Calculated properties

Calculations on AlZn₂RbS₄ (I-42m, No. 121) with PET-MAD-S 1.6+D3(BJ) (machine-learned potential) yield a lowest optical phonon at the zone centre (negative if imaginary) of 68.51 cm⁻¹.

With r2SCAN, we obtain for Co5Pd (P-3m1) (at 10 GPa) a lowest optical phonon at the zone centre (negative if imaginary) of 72.90 cm⁻¹.

With PBEsol, we obtain for InRbO₂ (R-3m, No. 166) a lowest optical phonon at the zone centre (negative if imaginary) of 79.19 cm⁻¹, a mean electronic relative permittivity of 4.123, a long-wavelength refractive index (mean over directions) of 2.030 and a birefringence (extraordinary less ordinary index) of -0.137.

With PET-OMat-S (machine-learned potential), we obtain for AlNi₆Si (P4/mmm, No. 123) a lowest optical phonon at the zone centre (negative if imaginary) of 141.7 cm⁻¹.

Calculations on LaBa₂SbO₆ (C2/m, No. 12) with MACE-MPA-0 (machine-learned potential) yield a lowest optical phonon at the zone centre (negative if imaginary) of 17.93 cm⁻¹.

With SevenNet-l3i5 (machine-learned potential), we obtain for ZnFe₂Ti₃ (P4/mmm, No. 123) (at 5 gigapascals) a lowest optical phonon at the zone centre (negative if imaginary) of 100.3 cm⁻¹.

Calculations on Zr₂Si₂TeSe (P4mm, No. 99) (+2% (110) biaxial strain) with PET-OMAD-S (machine-learned potential) yield a lowest optical phonon at the zone centre (negative if imaginary) of 85.09 cm⁻¹.

Calculations on Zn₄SSe₂Te (Pmm2, No. 25) (+3.6% [100]/[010] shear strain) with PET-MAD-S 1.6 (machine-learned potential) yield a lowest optical phonon at the zone centre (negative if imaginary) of 55.20 cm⁻¹.

Calculations on In4NP2Bi (Pmm2) with PBEsol (remark: doubtful: differences from other cells or methods may come from unequal k-meshes, smearings or other settings) yield a lowest optical phonon at the zone centre (negative if imaginary) of 24.06 cm⁻¹.

With PET-OMAD-S (machine-learned potential), we obtain for Zn₄CuIr (P4/mmm, No. 123) a lowest optical phonon at the zone centre (negative if imaginary) of 57.47 cm⁻¹.

Calculations on BeTe (beryllium telluride) (R-3m, No. 166) with rev-vdW-DF2 yield a lowest optical phonon at the zone centre (negative if imaginary) of 37.61 cm⁻¹, a mean lattice thermal conductivity at 300 K of 17.11 W/(m K), a lattice thermal conductivity across the c axis at 300 K of 24.65 W/(m K), a lattice thermal conductivity along the c axis at 300 K of 2.019 W/(m K) and a mean lattice thermal conductivity at 300 K with a single isotope of each element of 18.42 W/(m K).

With r2SCAN, we obtain for Sn₂CSi (P-6m2, No. 187) a lowest optical phonon at the zone centre (negative if imaginary) of 45.84 cm⁻¹.

Calculations on Al₂PtRu (Pmmm, No. 47) with PBEsol yield a lowest optical phonon at the zone centre (negative if imaginary) of 110.0 cm⁻¹, a resistivity from phonons at 300 K (in the basal plane) of 8.406 μΩ cm, a resistivity from phonons at 300 K (along c) of 6.158 μΩ cm, an electron-phonon coupling constant λ of 0.252 and an electrons' mean free path at 300 K of 31.10 nm.

With PET-OMat-S (machine-learned potential), we obtain for BaMnCoP2 (I-4m2) a lowest optical phonon at the zone centre (negative if imaginary) of 85.76 cm⁻¹.

With PBEsol, we obtain for RhRbCs₂F₆ (R-3, No. 148) (+0.75% [11-20]/[0001] shear strain) a lowest optical phonon at the zone centre (negative if imaginary) of 14.74 cm⁻¹, a mean electronic relative permittivity of 2.560 and a long-wavelength refractive index (mean over directions) of 1.600.

With PBEsol, we obtain for InPd₆Ti (P4/mmm, No. 123) a lowest optical phonon at the zone centre (negative if imaginary) of 100.2 cm⁻¹, a resistivity from phonons at 300 K (in the basal plane) of 15.12 μΩ cm, a resistivity from phonons at 300 K (along c) of 24.70 μΩ cm, an electron-phonon coupling constant λ of 0.200 and an electrons' mean free path at 300 K of 16.58 nm.

With PBEsol, we obtain for PdV₂ (P4/nmm, No. 129) a lowest optical phonon at the zone centre (negative if imaginary) of 87.97 cm⁻¹, a resistivity from phonons at 300 K (in the basal plane) of 16.98 μΩ cm, a resistivity from phonons at 300 K (along c) of 51.22 μΩ cm, an electron-phonon coupling constant λ of 0.487 and an electrons' mean free path at 300 K of 5.353 nm.

Calculations on Ga₃InPSb₃ (P3m1, No. 156) with r2SCAN yield a lowest optical phonon at the zone centre (negative if imaginary) of 33.36 cm⁻¹.

With PET-MAD-S 1.6+D3(BJ) (machine-learned potential), we obtain for cubic titanium disulfide (Fd-3m, No. 227) (-2.25% (110) biaxial strain) a lowest optical phonon at the zone centre (negative if imaginary) of 107.8 cm⁻¹.

Calculations on Pb₃Ge₇ (R3m, No. 160) with r2SCAN yield a lowest optical phonon at the zone centre (negative if imaginary) of 15.74 cm⁻¹.

With HSE12s, we obtain for AgPtTi (I4mm, No. 107) (at the lattice parameters of TiNiAg) a lowest optical phonon at the zone centre (negative if imaginary) of 164.6 cm⁻¹.

Calculations on HfTiAu2 (P4mm) (-0.75% biaxial strain in the (001) plane) with PET-MAD-S 1.6 (machine-learned potential) yield a lowest optical phonon at the zone centre (negative if imaginary) of 98.70 cm⁻¹.

With rVV10, we obtain for SnS₂ (tin disulfide) (R-3m, No. 166) a lowest optical phonon at the zone centre (negative if imaginary) of 24.91 cm⁻¹.

Calculations on C (Fd-3m) (+2.4% uniaxial strain along [111]) with r2SCAN yield a lowest optical phonon at the zone centre (negative if imaginary) of 1249 cm⁻¹, a mean electronic relative permittivity of 5.835, a long-wavelength refractive index (mean over directions) of 2.416 and a birefringence (extraordinary less ordinary index) of 0.073. When unstrained C (diamond, Fd-3m) is measured, the electronic permittivity is 5.5 (300 K) and the refractive index is 2.418 (at 589 nm, 298 K). When unstrained C (graphite, P63/mmc) is measured, the size of the birefringence is 0.5 (single crystal).